Computed values

r²SCAN molecular dynamics gives the recoil ejection of I from the surface of Si(111):H (1 H per top Si) after H → I exchange at 2.6 sites/nm² (outermost I atom with 1 I-Si bond to the surface, 4.287 eV recoil along the outward surface normal, 1.15 nm² cell, 0 K, single trajectory) a local magnetic moment in the atomic spheres of the I at 20.59 fs of 0.00 μB, a local magnetic moment in the atomic spheres of the I at 44.79 fs of 0.00 μB, a local magnetic moment in the atomic spheres of the I at 73.39 fs of 0.00 μB, a local magnetic moment in the atomic spheres of the I at 108.59 fs of 0.00 μB and a local magnetic moment in the atomic spheres of the I at 159.19 fs of 0.41 μB.